We ran GGA-PBEsol on NbV2B6 (P6/mmm) and found that its average volume per atom is 8 Å³ per atom.

We ran DFT-LDA on Ba2HFI2 (P-4m2) (+1.6% [110] uniaxial strain) and found that its average volume per atom is 27 Å³ per atom.

We ran HSE06 hybrid DFT on yttrium(III) selenide (P-3m1) and found that its theoretical direct band gap is 2.295 eV.

We ran rev-vdW-DF2+U+SOC on GdIr2Si2 (I4/mmm) and found that its density of states within about 0.4 eV of the Fermi energy is 0.343 states/eV per atom, its largest local spin magnetic moment μ_spin is 6.878 Bohr magnetons and its maximum absolute local orbital moment is 0.001 Bohr magnetons.

We ran DSH on CuAlS2 (P63/mmc) and found that its theoretical direct band gap is 3.339 eV. In experiments on CuAlS2 (chalcopyrite, I-42d), the band gap is 3.5 eV (298 K).

We ran PET-OMat-S (machine-learned potential) on ScRhPt2 (P4/mmm) (+2% [100] uniaxial strain) and found that its average volume per atom is 16 Å³ per atom.

When GdCoSi (P4/nmm) is calculated with PBEsol+DMFT, the largest lasting magnetic moment of any d shell in the paramagnetic regime is 0.229 Bohr magnetons, the largest instantaneous d-shell moment m_inst is 1.397 Bohr magnetons and the mass enhancement factor is 1.251.

When YIn2GaN4 (P-42m) (at the lattice parameters of YScIn2N4) is calculated with HSE06 hybrid DFT, the theoretical direct band gap is 1.772 eV.

When SnGe4Si (Imm2) (at 3 GPa) is calculated with GW (G₀W₀@r2SCAN), the theoretical band gap E_g is 0.8 eV.

When LaNi2Ga (R-3m) (at the lattice parameters of LaNi2Si) is calculated with rev-vdW-DF2 (remark: doubtful: the average over energy may be far from the value at the Fermi level itself, and can even change the other way), the density of states within about 0.2 eV of the Fermi energy is 0.706 states/eV per atom.

When Zr2Ir3Al2 (R-3m) is calculated with GGA-PBEsol (remark: without LO-TO splitting), the highest optical phonon frequency at Γ is 351 cm^-1.

When Cd2BiSbO6 (R-3) is calculated with r2SCAN meta-GGA, the ΔH_f is -1.4 eV atom⁻¹.

We ran DFT-LDA on LuScSe2 (P4/mmm) and found that its average volume per atom is 20 Å³ per atom.

We ran PET-MAD-S 1.6+D3(BJ) (machine-learned potential) on ordered HfS1.5Se0.5 (Pm) ((100) in-plane biaxial strain of -2.25%) and found that its average volume per atom is 22 Å³ per atom.

When MoGeO2 (C2/m) is calculated with HSE06 hybrid DFT, the average v_F is 7.343 10⁵ m/s, the VRH shear modulus G is 89.96 GPa, the modulus of elasticity (Hill average) is 227.1 GPa, the Hill-averaged Poisson ratio is 0.262, the longitudinal sound velocity v_l (polycrystalline) is 6.237 km s⁻¹ and the polycrystalline transverse sound velocity is 3.540 km s⁻¹.

We ran HSE06 hybrid DFT on Sc2Pd2AgAu (Amm2) and found that its density of states within about 0.2 eV of the Fermi energy is 0.481 states/eV per atom.

We ran r2SCAN+rVV10 on CoTeI (Pmmn) (under 2 GPa) and found that its average volume per atom is 25 Å³ per atom.

When Ti3Zn2Al (P4/mmm) is calculated with r2SCAN meta-GGA, the density of states within about 0.2 eV of the Fermi energy is 0.918 states/eV per atom.

We ran HSE06 hybrid DFT on MgCd2SeSTe (Cm) ((001) in-plane biaxial strain of +1%) and found that its theoretical band gap E_g is 1.9 eV.

When Ca2Ir3Si (R-3m) is calculated with HSE06 hybrid DFT, the density of states within about 0.2 eV of the Fermi energy is 0.432 states/eV per atom, the VRH shear modulus G is 67.26 GPa, the modulus of elasticity (Hill average) is 177.0 GPa, the C11 is 285.9 GPa, the C12 is 106.2 GPa and the C13 is 100.6 GPa.

We ran GGA-PBEsol on Ag2CuAl9 (P-3m1) and found that its average volume per atom is 16 Å³ per atom.

We ran vdW-DF-cx on WSn3S5Se3 (Pm) and found that its theoretical band gap E_g is 0.0 eV.

When Mg3WP3 (Cmcm) is calculated with r2SCAN meta-GGA, the theoretical band gap E_g is 0.0 eV.

When ordered CdBr1.25Cl0.75 (Pm) is calculated with MS1, the CBM effective mass is 0.34 m_e.